Simulation summary

1. PbHgSr (space group P63mc), (11-20) slab, 5.0 Å thick: GGA-PBEsol ionization potential 3.33 eV
2. Au3Rb5O2 (space group Pbam), (100) slab, 7.3 Å thick: HSE ionization potential 3.40 eV
3. La2OSe2 (space group Cmc21), (110) surface, 12.0 Å film: PBEsol+D3(BJ) ionization potential 4.68 eV
4. H3CdSI3 (space group P1), two-dimensional (2D) nanosheet, thickness of 4 layers: HISS (remark: doubtful) ionization potential 5.16 eV
5. Sc2BiSbTe6 (space group Pm), sheet, 1 layer: rVV10 (remark: doubtful) ionization potential 4.83 eV
6. ZnSrCl4 (space group I41/a), (001) slab, 10.7 Å thick: SG4 ionization potential 7.44 eV
7. ordered Hg0.5Zn0.5Se (space group I-42d), (110) slab, 8.3 Å thick: GGA-PBEsol ionization potential 5.52 eV
8. TiP2O6F2 (space group P-3m1), two-dimensional (2D) nanosheet, layer count 1: r2SCAN+D3(BJ) ionization potential 8.16 eV
9. ScAlN2 (space group P4/nmm), (101) surface, 11.5 Å film: GGA-PBEsol ionization potential 3.12 eV
10. In2GaTeSe2 (space group Cm), sheet, 2 layers: SG4 (remark: doubtful) ionization potential 4.98 eV
11. RbVO3 (space group Pbcm), (010) surface, 22.6 Å film: mBEEF ionization potential 6.63 eV
12. SnCa2Te3 (space group P-3m1), (11-20) slab, 6.7 Å thick: HISS ionization potential 4.26 eV